crystal  symmetry  system  method  remark  result
the gas-phase dissociation Sb(NEtMe)2(OH) → Sb(NEtMe)2 + OH  -  -  r2SCAN-D4//ωB97X-D3(BJ)  not checked against measurements  bond dissociation energy (BDE) at 0 K 3.54 eV
the aqueous conversion of [Ti(C2H3O2)2(OH)3]⁻ (distorted octahedral, singlet, ligand bound by 3 carboxyl O) to [TiO(C2H3O2)2(OH)]⁻ (octahedral, singlet, ligand bound by 4 carboxyl O)  -  balanced by liquid water; ligand, in any protonation state: acetate  LC-ωPBE-D3(BJ)/SMD//B3LYP-D4 with no outer waters  not checked against measurements  standard Gibbs energy difference (products − reactants) at 25 °C -10.6 kJ mol⁻¹
single-layer AgScP2Se6 with the CuInP2S6 structure  -  P up, relaxed from a polar starting geometry  r2SCAN+rVV10  this method missed its lab check; it has no polar well  Δz of the mobile cation above the central plane 0.004 Å
F-terminated m-HfO2(-111) (18.3 F nm⁻²)  -  ligand transfer F* + In(CH3)3 → CH3* + InF(CH3)2, which hands CH3 to a top Hf atom (originally bonded to 5 F and 3 O), surface area of 1.31 nm² per cell  rev-vdW-DF2//r2SCAN+rVV10  not checked against measurements; the starting site has a lower form; the surface is metastable, as it has a lower form  most strongly bound state energy found, relative to the isolated reactants -1.16 eV; reaction energy from the deepest bound state found to the separated products 2.15 eV
amorphous In-Ga-Zn oxide (In:Ga:Zn = 1:2:1)  -  Ga atom (bonded to 4 O; 3.75 Å from the defect) at an O vacancy (charge 0; the missing O was bonded to 1 In and 2 Ga; nearest metals Ga at 1.6 Å, In at 1.9 Å, Ga at 2.4 Å, Zn at 2.8 Å and In at 3.6 Å)  LAK on r2SCAN geometries  such values missed their lab check; a learned potential made the glass  C_Q(⁷¹Ga) 17.9 MHz
β-phase Si3N4 (0001) surface functionalized with NH2 at 6.0 groups/nm² and NH at 6.0 groups/nm²  -  etch step (*N)2(*NH)Si(SH) + HF(g) + H2O(g) → (*N)2SiF(SH) + *NH2 + H2O(g) (HF breaking the Si-N back bond (to *NH), with H2O as the proton's relay), simulation cell of 1.50 nm²  HSE06-D3(BJ)//r2SCAN+rVV10 with a ωB97M-V cluster correction  r2SCAN+rVV10 missed its lab check on barriers; a higher saddle may lie on the way; a proton is already shared or passed in the adsorbed state; the path runs on past a lower adduct  energy barrier from the adsorbed reactants to the transition state 2.07 eV; overall barrier height (greatest energy of any state above any preceding one, desorption steps included) 2.55 eV
gas-phase abstraction Ti(N(CH3)2)2Cl2 + CH3 → Ti(CH3NCH2)(N(CH3)2)Cl2 + CH4  -  -  ωB97X-D3(BJ)  -  reacting C-H bond length in reactant 1 1.11 Å; MBO of the reacting C–H bond in reactant 1 0.95; Ti Hirshfeld charge (first reactant) 0.45 e; C Hirshfeld charge (reaction site, first reactant) -0.05 e
a-InGaZnO (In:Ga:Zn = 2:3:1)  -  defectless  DFT-r2SCAN  such values missed their lab check; a learned potential made the glass  maximum mean magnitude of the ⁶⁷Zn nuclear quadrupole coupling constant C_Q over 8 quenched samples 23.3 MHz; 1σ scatter of the mean quadrupole coupling constant magnitude C_Q of ⁶⁷Zn over 8 quenched samples 1.2 MHz; mean size of the quadrupole coupling C_Q of ⁷¹Ga, mean over 8 quenched samples 15.9 MHz; mean size of the quadrupole coupling C_Q of ⁷¹Ga, lowest of 8 quenched samples 13.6 MHz; gallium-71 mean absolute C_Q (max of 8 quenched samples) 17.7 MHz; 1σ configurational spread of the mean ⁷¹Ga quadrupole coupling magnitude C_Q among 8 quenched configurations 1.4 MHz
bare β-Ga2O3(010)  -  ordered monolayer of the sulfonic acid C6H6O3S (R-SO3H → RSO3* + H*, R = phenyl, H* on a surface anion), 4.37 molecules per nm², 3 per cell  rev-vdW-DF2  -  average number of bonds anchoring the adsorbate to the surface 1.67 per molecule; bond length ⟨r(O_mol–Ga_surf)⟩ 2.04 Å
CaF2  Fm-3m  Na on Ca's site next to interstitial F, in its lowest form at each charge  DFT-HSE06  the supercell may bias an open shell's anisotropy; not checked against measurements  ε(+1/0) − E_VBM at ΔV/V = -1.5% (hydrostatic) 0.811 eV; ε(+1/0) − E_VBM at ΔV/V = +1.5% (hydrostatic) 0.849 eV; charge transition level ε(+1/0) relative to the VBM at -2% biaxial strain in the (001) plane, most favorable defect orientation 0.750 eV; charge transition level ε(+1/0) relative to the VBM at +2% biaxial strain in the (001) plane, most favorable defect orientation 0.822 eV; Fermi level above EV at which the stable charge state changes between +1 and 0, for the lowest-energy defect orientation at -1% strain under uniaxial stress along [110] 0.825 eV; Fermi level above EV at which the stable charge state changes between +1 and 0, for the lowest-energy defect orientation at +1% strain under uniaxial stress along [110] 0.826 eV
bare tetragonal SrTiO3(001), SrO-ended  -  ordered monolayer of the phosphonic acid C10H6F17O3P (R-PO(OH)2 → RPO3H* + H*, R = 1H,1H,2H,2H-perfluorodecyl, H* on a surface anion), 2.2 molecules per nm², 2 per cell  rev-vdW-DF2  this kind of calculation missed its lab check; protons moved, so the layer isn't quite the equation's product; includes a rearrangement of the surface  molecular layer thickness, taken as the vertical distance from the uncoated surface's top atom to the layer's top atom, H not counted 11.2 Å
rhombohedral perovskite LaAlO3  -  N–Si complex (N_O–Si_Al), charge 0, atom: Si with 1 N at 1.79 Å and 5 O at 1.84 to 1.86 Å, part of the defect  r2SCAN ΔSCF  such values missed their lab check; the frozen core may make Si's shifts 10 to 20% too large  Si 2p XPS chemical shift vs. Si on the Al site (q = +1) -0.60 eV; initial-state contribution to the Si 2p core-level shift relative to substitutional Si on the Al site in charge state +1 -0.49 eV; final-state relaxation contribution to the Si 2p BE shift (reference: Si on the Al sublattice at charge +1) -0.11 eV
a free-standing (101) film of 8 cation layers cut from polar orthorhombic (Pca21) Hf0.5Zr0.5O2  -  polar axis c, Hf and Zr in alternate planes, with 3 NH3 taken up on each face per 37 Å² cell  one-shot HSE06 on r2SCAN+rVV10 orbitals and geometries  not checked against measurements; the bare film is only metastable; it may have no barrier to the lower form; some molecules are loosely bound and turn easily; sensitive to the arrangement of H; only metastable  Δ(E_vac − E_VBM) relative to the bare film (bulk VBM, mean of the two faces) -1.73 eV
gas-phase formation of SnH3(CH3) and CH4 from SnH2(CH3)2 and H2 by protonolysis  -  -  ωB97X-D3(BJ)  -  reacting Sn-C bond length in reactant 1 2.13 Å; MBO of the reacting Sn–C bond in reactant 1 1.03; Sn Hirshfeld charge (first reactant) 0.43 e; second-reactant H-H bond length for the bond that reacts 0.76 Å; Mayer bond order for the H-H bond of the second reactant that undergoes reaction 1.00
RhAl  Pm-3m  V on Al's site  DFT-r2SCAN  not checked against measurements  V impurity formation energy, referenced to bulk V and bulk Al 1.68 eV
transition state in the aqueous cleavage of the Sn-O bond of Sn(OH)3-OSn(OH)2CH3 (a cluster model of a tin-oxo resist) by acid hydrolysis with H3O⁺  -  3 further explicit waters, etchant at 1 mol/L, hydrolysis; at this point: Sn-O breaks  ωB97M-V/SMD//B3LYP-D4  -  WBI of the Sn–O bond to the leaving group 0.03
Cu3Al  Pmmn  unsupported 1.26-nm-thick nanosheet with (100) faces, made, a shorter than b, 6 atomic layers  RPBE on rescaled r2SCAN geometries  this method missed its lab check on elements' work functions  Φ 4.63 eV
aqueous reaction CH3C(O)OOH + H16GeOSi9 (SMILES [OH][Ge]12[SiH2][SiH]3[SiH2][SiH]([SiH2][SiH]([SiH2]3)[SiH2]1)[SiH2]2) → CH3COOH + H16GeO2Si9 (SMILES [OH][Ge]12[O][SiH2][SiH]3[SiH2][SiH]([SiH2][SiH]([SiH2]3)[SiH2]1)[SiH2]2)  -  solutes in molecular (undissociated) form, 1 M in pure water, implicit solvation only  PBE0-D3(BJ)/SMD//B3LYP-D4  checked against only a few measurements  Gibbs free energy change for the reaction at 25 °C -401.2 kJ mol⁻¹
Cl-terminated Si0.5Ge0.5(100)-(2×1) with one Cl per dimer atom  -  etch step (*Ge)GeCl3 + H(g) → *Ge• + GeHCl3(g) (H• breaking the last Ge-Ge back bond; once the site has reacted with 2 Cl2), at a site with one Ge that starts bonded to Cl at 2.17, Cl at 2.17, Cl at 2.19 and Ge at 2.57 Å, whose 2.57 Å bond breaks, 1.22 nm² cell  r2SCAN+rVV10  this method missed its lab check on barriers; a lower path may exist; includes the strain of a crowded layer; one random arrangement of the alloy; semilocal DFT tends to lower or remove radicals' barriers  energy barrier from the adsorbed reactants to the transition state 0.25 eV; barrier height relative to the separated reactants 0.19 eV; overall barrier height (greatest energy of any state above any preceding one, desorption steps included) 0.35 eV
Si(100)-(2×1):F with F–Si–Si–F dimers  -  C atom (in C4F5; bonded to 2 F and C; C-F 1.30 to 1.31 Å, C-C 1.34 Å) of reacted hexafluorobutadiene (split into C4F5 (on Si) and F (on Si)), areal coverage of 0.85 per square nanometer  r2SCAN on r2SCAN+rVV10 geometries  other products may be lower; less sure, as electrons probably drifted into a level that the hole pulls down  atoms-in-molecules (AIM) charge on C with the core vacancy present and its charge counted 0.29 e; gain in QTAIM electron population of the adsorbate due to the core hole (exaggerates the charge transfer) 0.25
CCCH2CH2CO adsorbed on the Ir(100) surface  -  -  r2SCAN+rVV10//rev-vdW-DF2  the same calculation in rev-vdW-DF2 missed its lab check  ΔE_form with CH4, H2O and H2 gases as the energy reference 4.25 eV
reaction Pt(acac)2(g) + 6 O2(g) → Pt(s) + 6 CO2(g) + 4 CO(g) + 7 H2(g)  -  acac: acetylacetonate  rev-vdW-DF2  this method missed its lab check, putting depositions too far uphill  ZPE-uncorrected reaction energy (electronic energies only) -18.45 eV; Gibbs reaction energy at 200 °C, all gases at 1 bar each -26.21 eV; Gibbs reaction energy at 300 °C, all gases at 1 bar each -27.52 eV; Gibbs reaction energy at 400 °C, all gases at 1 bar each -28.84 eV
bare Ag(111)  -  ordered monolayer of the carboxylic acid C7H5F9O2 (R-COOH → RCOO* + ½ H2, R = 1H,1H,2H,2H-perfluorohexyl), 2.78 molecules per nm², 1 per cell  optB88-vdW on rev-vdW-DF2 geometries  this kind of calculation missed its lab check; such changes were mostly too negative; noisy by about 0.05 eV  WF shift vs. uncoated substrate 1.21 eV
surface-hydroxylated α-Al2O3(0001) with bridge-bonded OH at an areal density of 15.3 nm⁻²  -  band of the umbrella of CH3 bonded to N (2 modes per cell) at the reacting site before the step O-H* + O-SiMe2(NMe2)* → (O)2SiMe2* + HNMe2 (earlier: SiMe2(NMe2)2 binds at O-H and loses NMe2 as HNMe2), in-plane cell area of 1.4 nm²  r2SCAN+rVV10  such values missed their lab check in r2SCAN+rVV10  intensity-weighted centroid of the harmonic frequencies 1433 cm^-1; harmonic vibrational frequency upon H-to-D isotopic substitution 1080 cm^-1
In-Zn-O in the amorphous phase (In:Zn at. ratio 1:2)  -  Zn atom (neighbours O at 1.87, 2.00 and 2.03 Å; nearest metal Zn at 2.75 Å; 1.94 Å from the defect) with the most spin in its sphere at an O vacancy with one H 2.7 Å away (charge 0; as H on metal; the missing O was bonded to 1 In and 3 Zn; the metals nearest to the vacant site are Zn at 1.8 Å, Zn at 1.9 Å, Zn at 1.9 Å, In at 2.6 Å and In at 2.9 Å)  HSE06 on r2SCAN geometries  not checked against measurements; a learned potential made the glass; it may ionize in a larger cell; the isotropic part lacks core polarization; this form is never the stable one in HSE06  ⁶⁷Zn isotropic hf coupling 309 MHz; principal ⁶⁷Zn hyperfine coupling constant of smallest magnitude 297 MHz; zinc-67 principal hyperfine parameter A of intermediate magnitude 300 MHz; ⁶⁷Zn hyperfine tensor eigenvalue of greatest magnitude 331 MHz
monolayer SnSSe on monolayer HfSe2, S-Sn-Se from the bottom, in AbC BcA stacking  -  stacking order: bottom → top, anions: uppercase, in-plane lattices: strained to match  r2SCAN+rVV10  not checked against measurements  valence-band maximum (VBM) at Γ vs. vacuum above the slab -5.668 eV; wavefunction weight on layer 1 from the bottom at the valence band edge Ev 100 %; wavefunction weight on layer 2 from the bottom at the valence band edge Ev 0.00 %; energy of the conduction band bottom at M with the top-side vacuum level set to zero -5.129 eV; contribution of layer 1 from the bottom to the conduction band minimum 8 %; contribution of layer 2 from the bottom to the conduction band minimum 92 %
In-Ga-O in the amorphous phase (In:Ga at. ratio 1:2)  -  O atom (bonded to 2 In and 1 Ga at 1.91 to 2.23 Å), defect-free, melt-quenched sample 7  LAK on r2SCAN geometries  such values missed their lab check; a learned potential made the glass  C_Q (e²qQ/h) of ¹⁷O -2.53 MHz
am-InGaZnO4  -  In atom (with a share of the trapped electrons; neighbours O at 2.13, 2.26, 2.32, 2.33 and 2.60 Å; nearest metal In at 2.93 Å; 2.01 Å from the defect) at an O vacancy with one H 4.2 Å away (charge -1; as H on metal; the missing O was bonded to 2 In, 1 Ga and 1 Zn; the metals nearest to the vacant site are In at 1.6 Å, In at 2.0 Å, Zn at 2.2 Å, Ga at 3.3 Å and Ga at 3.4 Å)  DFT-r2SCAN  a learned potential made the glass; metals trap two of the electrons, and in HSE06 such forms are almost never as stable as charge +1  change in atomic-sphere s occupancy Δns (same atom, with the defect minus without) 0.14
bare rutile SnO2(110)  -  ordered monolayer of the carboxylic acid C13H26O2 (R-COOH → RCOO* + H*, R = dodecyl, H* on a surface anion)  BEEF-vdW on rev-vdW-DF2 geometries  this kind of calculation missed its lab check; sensitive to the slab's thickness; at one density or more, not every molecule is bonded to the surface; at one density or more, protons moved, so the layer isn't quite the equation's product  most favourable monolayer density in terms of energy per molecule (of 2.33, 3.11 and 4.66) 2.33 molecules/nm²
ZrN  Fm-3m  under uniaxial strain perpendicular to (110), in-plane lattice parameters fixed  DFT-r2SCAN  past the first instability in r2SCAN  tension-positive in-plane direct stress along [001] at the highest stress reached 28.1 GPa; in-plane normal stress component orthogonal to [001] at the stress maximum (positive if tensile) 16.3 GPa; min. Zr-N distance at max. stress (neighbors defined at zero strain) 2.29 Å; max. Zr-N interatomic distance at max. stress (zero-strain neighbor list) 2.62 Å
single Cr adatom at an A step (with a square microfacet) of Au(111)  -  -  DFT-PBEsol  the same calculation in r2SCAN+rVV10 missed its lab check on barriers  migration barrier on the upper terrace, by hopping 0.084 eV; Ed for hopping along the lower side of the step edge 0.519 eV; hopping barrier for interlayer transport down the step, measured from the upper-edge site 0.447 eV; saddle-point energy for hopping down the step relative to the terrace-diffusion saddle point 0.350 eV; exchange barrier for interlayer transport down the step, measured from the upper-edge site 0.158 eV; Schwoebel barrier for exchange at the step edge (descent saddle less terrace saddle) 0.060 eV
SiH(NMe2)3 adsorbed on fluorinated rutile TiO2(110), with 5.2 terminal F and 5.2 bridging F per nm²  -  coverage 0.87 per nm², reacted: SiC6H19N3F (with F from the surface, unbound), 1 Si-H bond opened and 1 N-H bond formed  RPBE-D3//r2SCAN+rVV10  not checked against measurements; electrons probably enter the slab's conduction band, so it's sensitive to the cell and method; depends on the slab's thickness; the surface is metastable, as it has a lower form; other products may be lower  reactive chemisorption energy, gas-phase reference (negative = exothermic) -3.28 eV